Calculated properties

Ca5Nb4O15 (P-3m1, #164)
functional: DFT (r2SCAN)
distance to the convex hull: 94 meV per atom
cohesive energy: 6.40 eV atom⁻¹
crystallographic density Dx: 4.43 g/cc

C4H12BKO12Sr (P1, #1)
functional: r²SCAN+rVV10 and r²SCAN
remark: signs depend on the cell's orientation
piezoelectric matrix element d21 (strain-charge form): -1.8 pC/N
piezoelectric matrix element d22 (strain-charge form): 9.3 pC/N
piezoelectric matrix element d23 (strain-charge form): -6.2 pC/N
piezoelectric matrix element d24 (strain-charge form): 7.8 pC/N
piezoelectric matrix element d25 (strain-charge form): -3.0 pC/N
piezoelectric matrix element d26 (strain-charge form): 3.1 pC/N